At the SevenNet-0 (machine-learned potential) level, Ti4GeSi7 (C2) (+1.2% shear strain between [001] and [010]) shows a ΔE vs. the undeformed cell of 0.286 meV/atom and a shear stress τ of 0.526 GPa.
According to MACE-MPA-0 (machine-learned potential), Li4Fe4As3Bi (P4mm, No. 99) (uniaxial strain ∥ [001]: -2.4%, transverse dimensions constant) has a ΔE vs. the undeformed cell of 2.848 meV/atom and an axial stress under uniaxial loading (tensile positive) of -2.518 GPa.
According to LDA, In3GaSbP3 (R3m) (-0.5% biaxial strain in the (0001) plane) has a ΔE vs. the undeformed cell of 0.556 meV/atom and an average in-plane normal stress (+ tensile, − compressive) of -0.661 GPa.
At the MACE-MPA-0 (machine-learned potential) level, In2SiGeO7 (Cm, No. 8) (uniaxial strain ∥ [001]: +1.6%) shows a ΔE vs. the undeformed cell of 1.311 meV/atom and an axial stress under uniaxial loading (tensile positive) of 2.058 GPa.
According to optB88-vdW, an isolated sheet of ReVS4 (uniaxial Δa/a0 = +3%, with a the shortest lattice vector) has a ΔE vs. the undeformed cell of 9.445 meV/atom and a uniaxial membrane stress (negative in compression) of 3.424 N/m.
At the WC level, BaSrHfTiO6 (F-43m) (-0.75% biaxial strain in the (001) plane) shows a ΔE vs. the undeformed cell of 1.976 meV/atom and an average in-plane normal stress (+ tensile, − compressive) of -2.999 GPa.
According to PET-MAD-S 1.6 (machine-learned potential), MoAl6O12 (R-3, No. 148) (shear strain of +1.12% between the [11-20] and [1-100] directions) has a ΔE vs. the undeformed cell of 0.454 meV/atom and a shear stress τ of 1.442 GPa.
At the PBE+D3 level, defect chalcopyrite zinc indium telluride (+1.6% (001) biaxial strain) shows a ΔE vs. the undeformed cell of 2.143 meV/atom and an average in-plane normal stress (+ tensile, − compressive) of 0.615 GPa.
According to PET-OMat-S (machine-learned potential), Ga8Ru4Gd (I4/mmm, No. 139) (+3% equibiaxial strain in (001), other strain components zero) has a ΔE vs. the undeformed cell of 24.41 meV/atom and an average in-plane normal stress (+ tensile, − compressive) of 7.406 GPa.
According to PBE, cubic perovskite barium titanate (-3% (001) biaxial strain) has a ΔE vs. the undeformed cell of 25.76 meV/atom and an average in-plane normal stress (+ tensile, − compressive) of -10.90 GPa.
At the Stillinger-Weber (force field) level, Hg3SSeTe (P3m1, No. 156) (-0.8% (0001) biaxial strain) shows a ΔE vs. the undeformed cell of 0.846 meV/atom and an average in-plane normal stress (+ tensile, − compressive) of -0.596 GPa.
According to PET-OMat-S+D3(BJ) (machine-learned potential), HgTe (P3221) (+2% biaxial strain in the (0001) plane) has a ΔE vs. the undeformed cell of 2.258 meV/atom and an average in-plane normal stress (+ tensile, − compressive) of 0.520 GPa.
According to PBEsol, an isolated sheet of ordered MoS0.5Se1.5 (in-plane εxx = εyy = +2.25%) has a ΔE vs. the undeformed cell of 13.80 meV/atom and a mean in-plane stress (σxx + σyy)/2 (negative in compression) of 3.113 N/m.
According to GFN1-xTB (tight binding), ordered Ge0.25Si0.75 (P2/m, No. 10) (-0.8% (100) biaxial strain) has a ΔE vs. the undeformed cell of 1.557 meV/atom and an average in-plane normal stress (+ tensile, − compressive) of -1.386 GPa.
According to WC, PdCs2F6 (Fm-3m, No. 225) (uniaxial strain ∥ [111]: +2%) has a ΔE vs. the undeformed cell of 0.517 meV/atom and an axial stress under uniaxial loading (tensile positive) of 0.382 GPa.
According to PBE, MnFe6Co (P4/mmm) (-1.5% biaxial strain in the (001) plane, other dimensions held) (remark: doubtful) has a ΔE vs. the undeformed cell of 7.089 meV/atom.
At the LDA level, rutile hafnium oxide (P42/mnm, No. 136) (+2.4% (001) biaxial strain) shows a ΔE vs. the undeformed cell of 16.64 meV/atom and an average in-plane normal stress (+ tensile, − compressive) of 9.054 GPa.
According to GFN1-xTB (tight binding), ordered Si0.5Ge0.5 (Cm, No. 8) (uniaxial strain ∥ [100]: -3%) has a ΔE vs. the undeformed cell of 6.455 meV/atom and an axial stress under uniaxial loading (tensile positive) of -2.939 GPa.
According to PET-OMat-S (machine-learned potential), rock-salt BaTe (Fm-3m) (-3% uniaxial strain along [111]) has a ΔE vs. the undeformed cell of 3.597 meV/atom and an axial stress under uniaxial loading (tensile positive) of -0.823 GPa.
According to rev-vdW-DF2, indium(I) bromide (InBr) (Cmcm, No. 63) (uniaxial strain ∥ [100]: -2%) has a ΔE vs. the undeformed cell of 0.582 meV/atom and an axial stress under uniaxial loading (tensile positive) of -0.266 GPa.
According to CHGNet 0.3.0 (machine-learned potential), an isolated sheet of MoTa4S10 (in-plane εxx = εyy = +0.8%) has a ΔE vs. the undeformed cell of 1.291 meV/atom and a mean in-plane stress (σxx + σyy)/2 (negative in compression) of 0.790 N/m.
At the PW91 level, ordered Rb0.5K0.5Cl (P4/mmm, No. 123) (uniaxial strain ∥ [100]: +1.5%) shows a ΔE vs. the undeformed cell of 0.430 meV/atom and an axial stress under uniaxial loading (tensile positive) of 0.259 GPa.
According to MACE-MPA-0 (machine-learned potential), ordered In0.6Al0.4P (R3m, No. 160) (uniaxial strain ∥ [0001]: +2.4%, transverse dimensions constant) has a ΔE vs. the undeformed cell of 5.962 meV/atom and an axial stress under uniaxial loading (tensile positive) of 3.239 GPa.
According to r2SCAN, potassium hexabromoselenate (K2SeBr6) (Fm-3m, No. 225) (uniaxial strain ∥ [110]: -1%) has a ΔE vs. the undeformed cell of 0.263 meV/atom and an axial stress under uniaxial loading (tensile positive) of -0.235 GPa.
At the MACE-MPA-0 (machine-learned potential) level, Sn3CuAu2 (C2/m, No. 12) (uniaxial strain ∥ [010]: -1%) shows a ΔE vs. the undeformed cell of 0.286 meV/atom and an axial stress under uniaxial loading (tensile positive) of -0.401 GPa.
At the EAM (force field) level, Co6WTa (P-6m2, No. 187) (uniaxial strain ∥ [0001]: -3%, transverse dimensions constant) shows a ΔE vs. the undeformed cell of 13.12 meV/atom and an axial stress under uniaxial loading (tensile positive) of -11.90 GPa.
According to MACE-MPA-0 (machine-learned potential), ordered InP0.6As0.4 (I-4m2, No. 119) (uniaxial strain ∥ [100]: +1%) has a ΔE vs. the undeformed cell of 0.607 meV/atom and an axial stress under uniaxial loading (tensile positive) of 0.699 GPa.
At the LDA level, stannite-type ZnCu2GeTe4 (+1.6% (001) biaxial strain) shows a ΔE vs. the undeformed cell of 2.785 meV/atom and an average in-plane normal stress (+ tensile, − compressive) of 1.099 GPa.
At the SevenNet-l3i5 (machine-learned potential) level, In3PAs2 (P3m1, No. 156) (+1.5% (0001) biaxial strain) shows a ΔE vs. the undeformed cell of 3.949 meV/atom and an average in-plane normal stress (+ tensile, − compressive) of 1.446 GPa.
At the BLYP level, ZnMg2O3 (P-3m1, No. 164) (+1% (0001) biaxial strain) shows a ΔE vs. the undeformed cell of 1.603 meV/atom and an average in-plane normal stress (+ tensile, − compressive) of 2.137 GPa.
At the PBEsol level, GaZnPS (R3m, No. 160) (-1.5% equibiaxial strain in (0001), other strain components zero) shows a ΔE vs. the undeformed cell of 6.150 meV/atom and an average in-plane normal stress (+ tensile, − compressive) of -3.216 GPa.
According to CHGNet 0.3.0 (machine-learned potential), SiCO4 (P2, No. 3) (-3.6% equibiaxial strain in (010), other strain components zero) has a ΔE vs. the undeformed cell of 19.61 meV/atom and an average in-plane normal stress (+ tensile, − compressive) of -9.198 GPa.